Q: What does r2SCAN give for Al-site S at the commensurate IrAl(110)/TaN(0001) heterointerface, with TaN in the WC structure type and Ta-terminated (energetically preferred site, 1.14 nm² of interface per solute atom, 9:16 surface cells matched at 5.9°, mismatch strain of -0.4% and -4.2% taken up by TaN) (remark: an idealized interface, with no sites tried inside the TaN)?
A: The distance from the S solute to the nearest Ir atom is 2.28 Å, the distance from the S solute to the nearest Ta atom is 2.33 Å, the distance from the S solute to the nearest Al atom is 2.83 Å and the Voronoi volume V_V of solute S is 15.3 Å^3.